C2Ir (Immm, No. 71) by DFT-PBEsol → formation energy 1.02 eV/atom
BeSiB (F-43m) by RPA@r²SCAN → formation energy 0.42 eV/atom
BaRh2Sb2 (I4/mmm, No. 139) by PET-OMat-S (machine-learned potential) → formation energy -0.67 eV/atom
CNPt2Zr4 (P-3m1, No. 164) by PET-OMat-S (machine-learned potential) → formation energy -1.06 eV/atom
CoPt5 (P4/mmm, No. 123) by r²SCAN+rVV10 → formation energy -0.07 eV/atom
CuRh (Pm-3m, No. 221) by DFT-PBEsol → formation energy 0.17 eV/atom
LiInSb (P-3m1) by MS2 (remark: doubtful: it includes the strain energy of another functional's geometry) → formation energy -0.30 eV/atom
AlSi2Y2 (Immm, No. 71) by DFT-PBEsol → formation energy -0.80 eV/atom
CuHg2AlSe4 (I-4) by r²SCAN+rVV10 (remark: doubtful: it includes the strain energy of another functional's geometry) → formation energy -0.48 eV/atom
AsLiNi2P (Cmcm, No. 63) by DFT (LDA) (remark: doubtful: it includes the strain energy of another functional's geometry) → formation energy -0.54 eV/atom
PtS3SeZr (Cm, No. 8) by r²SCAN+rVV10 → formation energy -1.05 eV/atom
AgLaMgNa (F-43m, No. 216) by PET-MAD-S 1.6 (machine-learned potential) → formation energy -0.01 eV/atom
CuIn3S2Sb2 (P-4m2, No. 115) by SevenNet-l3i5 (machine-learned potential) → formation energy -0.25 eV/atom
ordered HgS0.25Se0.75 (R3m, No. 160) by DFT (r2SCAN) → formation energy -0.24 eV/atom
InLuZn (P-62m, No. 189) by AM05 (remark: doubtful: it includes the strain energy of another functional's geometry) → formation energy -0.38 eV/atom
AtLi (F-43m, No. 216) by LAK → formation energy -1.33 eV/atom
InSb3Se4Te2 (R3m) by r²SCAN+rVV10 → formation energy -0.28 eV/atom
In2Pd2Sn (P-3m1, No. 164) by DFT-PBEsol → formation energy -0.47 eV/atom
InNaS2 (P3m1, No. 156) by WC (remark: doubtful: it includes the strain energy of another functional's geometry) → formation energy -0.84 eV/atom
ordered Rb2S0.5Se0.5 (R-3m, No. 166) by DFT (LDA) (remark: doubtful: it includes the strain energy of another functional's geometry) → formation energy -1.12 eV/atom
As2La6SbTe3 (C2/m, No. 12) by N12 → formation energy -1.45 eV/atom
HfK2Li2Se4 (C2/m, No. 12) by WC → formation energy -1.32 eV/atom
Ba2MgH6 (P-3m1) by RPA@r²SCAN → formation energy -0.56 eV/atom
HgMg2Te8Zn5 (P3m1, No. 156) by PBEsol+D3(BJ) → formation energy -0.28 eV/atom
Ta2Al (Cmcm) by DFT-PBEsol → formation energy -0.12 eV/atom; vs experimental value: Ta2Al (P42/mnm): formation enthalpy -34.2 kJ/mol, or -0.118 eV/atom (298 K, Knudsen effusion mass spectrometry)
Mg2YPd2 (I4/mmm) by DFT (r2SCAN) → formation energy -0.63 eV/atom
AlGaNa2Se4 (I-42m, No. 121) by DFT (r2SCAN) → formation energy -1.10 eV/atom
BiHgOSe (C2, No. 5) by TM (remark: doubtful) → formation energy -0.72 eV/atom
Ir3Ti (P63/mmc, No. 194) by r²SCAN+SOC → formation energy -0.72 eV/atom
BaPb3S6Sr2 (C2/m, No. 12) by DFT (r2SCAN) → formation energy -1.57 eV/atom
Pd5ScSi (P4/mmm, No. 123) by DFT-PBEsol → formation energy -0.85 eV/atom
Cd3Cl3P (Pm, No. 6) by r²SCAN+SOC → formation energy -0.91 eV/atom